First-principles data

According to DFT (r2SCAN), Bi1 Ir5 [C2/m] has a ρ of 18.24 g/cc, a formation energy with respect to competing phases of 56 meV per atom, a cohesive energy per atom of 6.28 eV atom⁻¹ and a density of states at the Fermi level of 0.84 per eV per atom.
At the r2SCAN+rVV10 level, a (201)-oriented surface of Ga1 Sb1 Sn3 [C2/m] shows a surface energy σ of 0.77 J/m².
At the DFT (r2SCAN) level, a (113)-oriented surface of As2 Be1 Mn2 [P4$_2$/nmc] (remark: perhaps lowered by a distortion) shows a surface energy σ of 0.79 J/m².
At the r2SCAN+D4 level, a (0001)-oriented surface of Bi2 Po2 S1 [R-3m] shows a surface energy σ of 0.14 J/m².
At the DFT (r2SCAN) level, Sc3Ni20P6 [Fm-3m] shows a logarithmic average phonon frequency ω$_{log}$ in r2SCAN of 15.9 meV and a λ⟨ω²⟩ (r2SCAN) of 145 meV².
According to DFT (r2SCAN), Al2MoO5 [C2/m] has a ρ of 4.38 g/cc, a formation energy with respect to competing phases of 66 meV per atom and a cohesive energy per atom of 6.17 eV atom⁻¹.
At the DFT (r2SCAN) level, Ga1 N5 Zr3 [Cm] (remark: the magnetic order is undecided) shows a maximum local magnetic moment of 0.17 μB, a magnitude of the spin polarization at the Fermi level of 23 % and an energy by which FM order is favored over the best competing order of 0.0 meV per magnetic atom.
According to r2SCAN+rVV10, a (11-23)-oriented surface of Br4 H3 Tl1 [R-3c] has a surface energy σ of 0.16 J/m².
According to r2SCAN+rVV10, Bi3 Cu3 Ni2 [P3] has a ΔE$_f$ of 0.04 eV atom⁻¹.
At the DFT (r2SCAN) level, Ba1 La1 Ni1 O6 Ru1 [R3] shows a ΔE$_f$ of -2.28 eV atom⁻¹.
At the DFT (r2SCAN) level, Cu3 O5 Zr1 [P-1] shows a ρ of 6.13 g/cc, a formation energy with respect to competing phases of 54 meV per atom and a cohesive energy per atom of 5.22 eV atom⁻¹.
At the PBEsol+U+V (U and V by linear response) level, Sr2MgIrO6 [I4/m] (element: Ir) shows a PBEsol+U+V max. site moment of 1.09 μB.
At the r2SCAN+U level, Al1 B1 O4 V1 [P2$_1$/c] shows a volume per atom of 9.1 Å³ per atom.
According to DFT (r2SCAN), Mg2 O4 Ta1 [P2] (NSP calculation) has a volume per atom of 11.3 Å³ per atom.
According to DFT (r2SCAN), RbBaNiIrO6 [R-3m] has a ΔE$_f$ of -1.54 eV atom⁻¹.
According to r2SCAN+DMFT at 600 K with a fixed double counting, Mn1 Ta1 [I4$_1$/amd] has a magnetic-ion contribution to the states at the poorer edge of the DMFT gap (0 if there is no gap or a wide band sets it) of 0.00 %.